Calculated properties

LDA gives a (001)-oriented surface of V5Se2S2 (space group C2/m, no. 12) (6.4 Å film) a density of states within about 0.2 eV of the Fermi level of 0.855 states/eV per atom, a spin polarisation near the Fermi level of 32.70 % and a largest spin moment on one atom of 1.534 μB.
HSE06 predicts that a (100)-oriented surface of AuNbHf (space group P4/nmm, no. 129) (3.4 Å film) has a density of states within about 0.2 eV of the Fermi level of 0.566 states/eV per atom.
r2SCAN+D3(BJ) predicts that an ultrathin sheet of VZr3S8 (space group R-3m, no. 166) (2 layers) has a density of states within about 0.2 eV of the Fermi level of 0.284 states/eV per atom, a spin polarisation near the Fermi level of 99.15 % and a largest spin moment on one atom of 1.151 μB.
r2SCAN+SOC predicts that a (001)-oriented surface of IrMoTi3 (space group Cmcm, no. 63) (6.6 Å film) has a density of states within about 0.2 eV of the Fermi level of 0.894 states/eV per atom.
WC gives Sn3IrCa (space group I4mm, no. 107) a density of states within about 0.2 eV of the Fermi level of 0.374 states/eV per atom.
r2SCAN+SOC predicts that the (100) surface of Sr2Ti2Bi2OF2 (space group I4/mmm) (6.1 Å film) (remark: doubtful) has a density of states within about 0.2 eV of the Fermi level of 0.453 states/eV per atom.
PBEsol gives the (11-20) surface of MgPt2Zn2Ga2 (space group R-3m) (10.8 Å film) a density of states within about 0.2 eV of the Fermi level of 0.392 states/eV per atom.
r2SCAN gives InSc2N (space group P63/mmc, no. 194) a density of states within about 0.2 eV of the Fermi level of 0.534 states/eV per atom.
PBEsol gives a (11-20)-oriented surface of Ni2Co7 (space group P-31m, no. 162) (8.5 Å film) a density of states within about 0.2 eV of the Fermi level of 1.145 states/eV per atom, a spin polarisation near the Fermi level of -70.91 % and a largest spin moment on one atom of 1.876 μB.
r2SCAN gives a (100)-oriented surface of CoFeMn2 (space group I4/mmm, no. 139) (5.2 Å film) a density of states within about 0.2 eV of the Fermi level of 1.135 states/eV per atom, a spin polarisation near the Fermi level of -53.69 % and a largest spin moment on one atom of 3.647 μB.
PBEsol predicts that a (11-20)-oriented surface of Co3RhRu3 (space group R3m, no. 160) (3.9 Å film) has a density of states within about 0.2 eV of the Fermi level of 1.631 states/eV per atom, a spin polarisation near the Fermi level of -20.52 % and a largest spin moment on one atom of 1.763 μB.
PBEsol+SOC gives an ultrathin sheet of NiMnS4 (space group C2/m, no. 12) (1 layer) a density of states within about 0.2 eV of the Fermi level of 0.316 states/eV per atom, a largest spin moment on one atom of 2.749 μB and a largest orbital moment on one atom, in size of 0.003 μB.
WC gives a (0001)-oriented surface of Fe4Mn (space group R-3m, no. 166) (8.0 Å film) a density of states within about 0.2 eV of the Fermi level of 1.215 states/eV per atom, a spin polarisation near the Fermi level of 22.82 % and a largest spin moment on one atom of 2.844 μB.
PBEsol predicts that a (11-20)-oriented surface of Co4Rh3 (space group R3m, no. 160) (3.9 Å film) has a density of states within about 0.2 eV of the Fermi level of 1.651 states/eV per atom, a spin polarisation near the Fermi level of -29.39 % and a largest spin moment on one atom of 1.964 μB.
PBEsol+SOC gives L21 AlCo2Mn a density of states within about 0.2 eV of the Fermi level of 0.523 states/eV per atom, a largest spin moment on one atom of 2.607 μB and a largest orbital moment on one atom, in size of 0.015 μB.
rMS-RPBEl gives a (10-10) film of TaAu5 (about 13 Å thick ({11-20} on the underlying hexagonal axes), with Hg for the outermost Au) a density of states within about 0.2 eV of the Fermi level of 0.526 states/eV per atom.
PBEsol+SOC predicts that a (110)-oriented surface of TmMg (space group Pm-3m, no. 221) (5.4 Å film) has a density of states within about 0.2 eV of the Fermi level of 5.034 states/eV per atom, a largest spin moment on one atom of 1.044 μB and a largest orbital moment on one atom, in size of 2.019 μB.
HSE06 predicts that the (0001) surface of hcp Co (space group P63/mmc) (13.9 Å film) (remark: doubtful: the cells may be in different spin or electronic states, so their differences needn't come from the stated change) has a density of states within about 0.2 eV of the Fermi level of 0.295 states/eV per atom, a spin polarisation near the Fermi level of -32.60 % and a largest spin moment on one atom of 2.072 μB.
HSE06 gives a (110)-oriented surface of Zn5ZrMg4 (space group P4/mmm, no. 123) (6.8 Å film) (remark: doubtful) a density of states within about 0.2 eV of the Fermi level of 0.417 states/eV per atom.
MS1 predicts that CuTiB (space group Cmcm, no. 63) has a density of states within about 0.2 eV of the Fermi level of 0.336 states/eV per atom.
r2SCAN predicts that a (010)-oriented surface of Pd7Fe2 (space group Fmmm, no. 69) (11.3 Å film) has a density of states within about 0.2 eV of the Fermi level of 0.588 states/eV per atom, a spin polarisation near the Fermi level of -45.72 % and a largest spin moment on one atom of 3.583 μB.
HSE06 predicts that a (100)-oriented surface of InAu2Pd (space group I-4m2, no. 119) (8.2 Å film) has a density of states within about 0.2 eV of the Fermi level of 0.324 states/eV per atom.
PBEsol predicts that a (11-20)-oriented surface of Bi2La3Te (space group P-3m1, no. 164) (6.9 Å film) has a density of states within about 0.2 eV of the Fermi level of 0.610 states/eV per atom.
r2SCAN gives a (100)-oriented surface of SnCu2Te3 (space group Imm2, no. 44) (8.6 Å film) a density of states within about 0.2 eV of the Fermi level of 0.553 states/eV per atom.
HSE06 gives the (100) surface of AgCuZn2 (space group I-4m2) (7.4 Å film) a density of states within about 0.2 eV of the Fermi level of 0.259 states/eV per atom.
LDA gives a (110)-oriented surface of Zn4Ag (space group I4/m, no. 87) (13.0 Å film) a density of states within about 0.2 eV of the Fermi level of 0.318 states/eV per atom.
HSEsol predicts that the (101) surface of Sc5In4Ga (space group P4/mmm) (9.4 Å film) (remark: doubtful) has a density of states within about 0.2 eV of the Fermi level of 0.537 states/eV per atom.
LDA gives a (010)-oriented surface of Al2CoSi2 (space group C2/m, no. 12) (7.3 Å film) a density of states within about 0.2 eV of the Fermi level of 0.329 states/eV per atom.
HSE06 predicts that a (10-10)-oriented surface of Al3Ga2RuSc3 (space group P-62m, no. 189) (17.2 Å film) has a density of states within about 0.2 eV of the Fermi level of 0.440 states/eV per atom.
LDA gives a (100) thin film of Ir2TaScCa (about 9 Å thick, with Ru for the outermost Ir) a density of states within about 0.2 eV of the Fermi level of 0.818 states/eV per atom.
PBEsol gives AlZn4 (space group R-3m, no. 166) a density of states within about 0.2 eV of the Fermi level of 0.286 states/eV per atom, an elastic constant C11 of 84.62 GPa, an elastic constant C12 of 78.18 GPa, an elastic constant C13 of 88.41 GPa, an elastic constant C33 of 98.80 GPa and an elastic constant C44 of 34.44 GPa.
PBEsol gives a (100)-oriented surface of PdIr2Si2 (space group P4/mbm, no. 127) (10.5 Å film) a density of states within about 0.2 eV of the Fermi level of 0.479 states/eV per atom.